With r²SCAN, we obtain for Ni4 P6 S1 Si1 (R3) a density ρ of 4.91 g/cm³, an energy of cohesion of 4.32 eV atom⁻¹ and a density of states at the Fermi level of 0.02 per eV per atom.

With G0W0 from r²SCAN (with r²SCAN's spin-orbit coupling added), we obtain for In1 Mg2 Sb1 Te2 (P3m1) a smallest direct bandgap in single-shot GW (G₀W₀) with spin–orbit effects of 1.38 eV and a calculated G₀W₀+SOC gap difference Eg(direct) − Eg(fundamental) of 0.00 eV.

Calculations on NiMn5N5 (C2/m) with r²SCAN yield a density ρ of 6.34 g/cm³, an energy above the convex hull of competing phases of 50 meV atom⁻¹, an energy of cohesion of 4.55 eV atom⁻¹ and a density of states at the Fermi level of 0.20 per eV per atom.

With Boltzmann equation in PET-OMat, on a structure that the potential relaxed and DFT didn't, we obtain for TlCuO (C2/c) (temperature: 300) a MLIP-BTE average phonon linewidth normalized by frequency at 300 K of 21.12 %.

Calculations on BaGeAs8O12F6 (P2/m) with HSE yield a calculated energy band gap of 4.9 eV.

With r²SCAN, we obtain for Ga2 P4 Sn1 Zn1 (I-4) a formation enthalpy of -0.4 eV atom⁻¹.

With r²SCAN, we obtain for Mn1 Ni1 Zn1 (Cmcm) a shear modulus of elasticity of 66 GPa and a Young's modulus of 170 GPa.

Calculations on N1 Na1 (Pnma) with r²SCAN yield a maximum local magnetic moment of 0.35 μB, a magnetization of 0.00 T and a min(E_non-FM) − EFM of -70.1 meV per magnetic atom.

Calculations on YIr (Cmcm) with r²SCAN yield a spin polarization P of the electric current (P < 0 for minority spin) of 0.00 %, a smallest principal value of the plasma frequency tensor of 1.53 eV, a highest Drude plasma frequency along any direction of 2.70 eV, a ρ0λ of 52.1 10⁻¹⁶ Ω m², a best-axis ρλ product of 31.7 10⁻¹⁶ Ω m² and a highest ρλ among the transport axes of 83.0 10⁻¹⁶ Ω m².

With r²SCAN, we obtain for Re3 Ti1 W6 (P4/nmm) a bulk modulus B0 of 320 GPa.

Calculations on Ba1 Cu2 Sn1 Te4 (P3121) (temperature: 600, bands: hse06, carriers: electrons, doping: 19) with strained cells' stresses (r²SCAN+rVV10) yield a longitudinal elastic stiffness given to AMSET of 61 GPa.

Calculations on Cd3 O20 Zn17 (Pm) with r²SCAN yield a κL along a at 300 K (BTE, r2SCAN) of 9.55 W/m·K, a κ_lat,b (300 K, BTE, r2SCAN) of 9.87 W/m·K, a c-axis phonon thermal conductivity κph at T = 300 K (Boltzmann transport equation, r²SCAN meta-GGA) of 13.93 W/m·K, a κ-weighted median phonon MFP (r2SCAN, BTE, 300 K) of 76.3 nm, a directionally averaged lattice thermal conductivity κl at 300 K for a monoisotopic composition (Peierls–Boltzmann equation, r2SCAN) of 11.74 W/m·K and a four-phonon scattering rate of heat-carrying phonons normalized to their total rate at 300 K (Boltzmann equation, r2SCAN functional) of 10.5 %.